Simulation summary

Q: What does PBEsol give for Sr [Im-3m]?
A: The near-Fermi-level density of states (DOS, window half-width ≈ 0.2 eV) is 1.116 states/eV per atom.

Q: What does HSE06@PBE give for an atomically thin sheet of In₃TeSeS (remark: doubtful)?
A: The E<sub>vac</sub> − E<sub>CBM</sub> is 4.19 eV.

Q: What does PBEsol+D3 give for a (111)-oriented vacancy-ordered double perovskite cesium tin(IV) iodide surface (thickness t = 6.7 Å) (remark: doubtful: it includes the strain energy of another functional's geometry)?
A: The surface energy per unit area is 0.18 J m-2.

Q: What does PBE give for N replacing O (N<sub>O</sub>) (site 3 of 8) in monoclinic silica (SiO<sub>2</sub>) [C2] (6.25% N-doped)?
A: The net spin magnetisation per cell is 1 μ_B.

Q: What does WC give for a neutral P vacancy defect (Vac<sub>P</sub>) in rhombohedral In<sub>4</sub>PAs<sub>2</sub>Sb [R3m] (32-atom simulation cell, with respect to the elemental phases)?
A: The defect formation energy is 2.02 eV.

Task: estimate the AM05 result for a sheet of WMoTe4.
Answer: ionization potential (IP) 4.76 eV

Task: estimate the revPBE result for a (111)-oriented cubic Sn<sub>2</sub>Au surface [Fm-3m] (thickness t = 7.7 Å) (remark: doubtful: it includes the strain energy of another functional's geometry).
Answer: surface energy per unit area 0.28 J m-2

Q: What does PBEsol give for the (010) surface of In4P2AsSb [Cm] (4.3 Å film)?
A: The mean distance to the closest neighbouring atom is 2.545 Å, the height difference between the highest and lowest nuclei in the film is 3.351 Å and the shortest nearest-neighbor distance is 2.488 Å.